Computed values

At the r2SCAN+rVV10 level, LaZrSb2 [R-3m] shows a bulk modulus B of 77 GPa.
At the r²SCAN level, Al₁₁CuLa [C2/m] shows a bulk modulus B of 86 GPa.
According to r²SCAN, CoCu₆GeS₈ [F-43m] has a bulk modulus B of 86 GPa.
According to r²SCAN, CoTbSi₂ [Cmcm] has a bulk modulus B of 134 GPa.
At the r²SCAN level, Zn₆Hf₆O [Fd-3m] shows a bulk modulus B of 134 GPa.
At the r²SCAN level, BiZr₃N [Cmcm] shows a bulk modulus B of 131 GPa.
According to r2SCAN+U, Fe₃(HPO₄)₄·4H₂O [P2₁/c] has a bulk modulus B of 55 GPa.
At the r²SCAN level, Rb₂GeSi₃O₉ [P6₃/m] shows a bulk modulus B of 94 GPa.